zinc-blende SiGe (F-43m), Sb-H pair (Sb_Si–H_i), an ordered alloy by HSE06 (remark: Sb_Si–H_i can rearrange into a lower defect) => total magnetic moment in charge state +2 0 μB
Zr3Rh7Si4(010) surface (C2/m), top layer Zr3Rh7Si4, then Zr3Rh7Si4 by r2SCAN => mean in-plane tensile surface stress 1.8 N/m
GeIrSe (P21), H in an interstitial position, in the growth that favours it most by r2SCAN with HSE06 band edges (remark: further charges may be stable) => defect formation energy of the +1 charge state for E_F at the valence band edge 0.39 eV, defect formation energy of the 0 charge state for E_F at the valence band edge 1.58 eV
garnet Y3Al5O12, Co interstitial migration, net charge 0, unpaired electrons: 1 by r2SCAN (remark: this method missed its lab check) => E_m (3D) 0.33 eV